First-principles data

Q: What does HSE06 + Boltzmann transport with a constant mean free path give for triclinic Lu$_4$B$_3$C$_4$ (P$\bar{1}$, no. 2) (structure optimized with r2SCAN, axes chosen so that c > b > a) (remark: the same calculation in r2SCAN missed its lab check; the mean Hall coefficient's sign depends on the scattering that is assumed; so anisotropic that a polycrystal's value can lie far from the mean)?
A: The apparent carrier density from the size of the mean Hall coefficient at 295 K is 38.4 ×10²² cm⁻³ and the Hall mobility at 295 K per nm of mean free path is 0.0619 cm²/(V s).

Q: What does HSE06 + Boltzmann transport with a constant mean free path give for SrHg2In2 (I4/mmm) (r2SCAN structure) (remark: the same calculation in r2SCAN missed its lab check)?
A: The apparent carrier density from the size of the mean Hall coefficient at 295 K is 3.13 ×10²² cm⁻³ and the Hall mobility at 295 K per nm of mean free path is 1.38 cm²/(V s).

Q: What does LAK + Boltzmann transport with a constant mean free path give for orthorhombic Pt$_3$Ge$_2$ (platinum germanide) (Cmcm, no. 63) (relaxed using the r2SCAN functional, a the shortest axis and b the longest) (remark: the same calculation in r2SCAN missed its lab check)?
A: The apparent carrier density from the size of the mean Hall coefficient at 295 K is 12.9 ×10²² cm⁻³ and the Hall mobility at 295 K per nm of mean free path is 0.374 cm²/(V s).

Q: What does PBEsol + Boltzmann transport with a constant mean free path give for tetragonal Lu-Co-Ga compound Lu$_2$CoGa$_8$ (P4/mmm, no. 123) (r²SCAN geometry) (remark: the same calculation in r2SCAN missed its lab check; so anisotropic that a polycrystal's value can lie far from the mean)?
A: The apparent carrier density from the size of the mean Hall coefficient at 295 K is 2.38 ×10²² cm⁻³ and the Hall mobility at 295 K per nm of mean free path is 1.95 cm²/(V s).

Task: estimate the HSE06 + Boltzmann transport with a constant mean free path result for monoclinic Pd$_5$B$_2$ (palladium boride) (C2/c, no. 15) (r2SCAN-relaxed structure, b < c < a) (remark: the same calculation in r2SCAN missed its lab check).
Answer: apparent carrier density from the size of the mean Hall coefficient at 295 K 6.14 ×10²² cm⁻³ and Hall mobility at 295 K per nm of mean free path 0.670 cm²/(V s)

Task: estimate the LAK + Boltzmann transport with a constant mean free path result for η-AuSn$_4$ (Ccce, no. 68) (r2SCAN-optimized geometry with lattice parameters c < a < b) (remark: the same calculation in r2SCAN missed its lab check).
Answer: apparent carrier density from the size of the mean Hall coefficient at 295 K 6.71 ×10²² cm⁻³ and Hall mobility at 295 K per nm of mean free path 0.610 cm²/(V s)

Q: What does r²SCAN + Boltzmann transport with a constant mean free path give for CsCl-type CaPd (Pm$\bar{3}$m, no. 221) (r²SCAN geometry) (remark: this method missed its lab check; the bands' parts of the mean Hall coefficient nearly cancel, so unequal scattering could change even its sign)?
A: The apparent carrier density from the size of the mean Hall coefficient at 295 K is 5.67 ×10²² cm⁻³ and the Hall mobility at 295 K per nm of mean free path is 0.643 cm²/(V s).

Task: estimate the LAK + Boltzmann transport with a constant mean free path result for epsilon-zirconium dihydride (I4/mmm, no. 139) (r²SCAN geometry) (remark: the same calculation in r2SCAN missed its lab check).
Answer: apparent carrier density from the size of the mean Hall coefficient at 295 K 1.59 ×10²² cm⁻³ and Hall mobility at 295 K per nm of mean free path 2.05 cm²/(V s)

Task: estimate the r²SCAN with spin–orbit coupling + Boltzmann transport with a constant mean free path result for monoclinic Sr-Hg-Sn compound SrHg$_2$Sn$_2$ (C2/m, no. 12) (r2SCAN-relaxed structure, b < c < a) (remark: the same calculation in r2SCAN missed its lab check).
Answer: apparent carrier density from the size of the mean Hall coefficient at 295 K 1.44 ×10²² cm⁻³ and Hall mobility at 295 K per nm of mean free path 0.959 cm²/(V s)

Task: estimate the HSE06 + Boltzmann transport with a constant mean free path result for Heusler LiAg$_2$In (r²SCAN geometry) (remark: the same calculation in r2SCAN missed its lab check).
Answer: apparent carrier density from the size of the mean Hall coefficient at 295 K 9.63 ×10²² cm⁻³ and Hall mobility at 295 K per nm of mean free path 0.684 cm²/(V s)

Q: What does HSE06 + Boltzmann transport with a constant mean free path give for monoclinic Rh-Al compound Rh$_2$Al$_9$ (P2$_1$/c, no. 14) (structure optimized with r2SCAN, axes chosen so that c > b > a) (remark: the same calculation in r2SCAN missed its lab check)?
A: The apparent carrier density from the size of the mean Hall coefficient at 295 K is 1.06 ×10²² cm⁻³ and the Hall mobility at 295 K per nm of mean free path is 2.16 cm²/(V s).

Q: What does HSE06 + Boltzmann transport with a constant mean free path give for β-Ni3Sb (Fm-3m) (r2SCAN structure) (remark: the same calculation in r2SCAN missed its lab check; the lattice has imaginary phonons at 295 K in one or more functionals)?
A: The apparent carrier density from the size of the mean Hall coefficient at 295 K is 40.2 ×10²² cm⁻³ and the Hall mobility at 295 K per nm of mean free path is 0.230 cm²/(V s).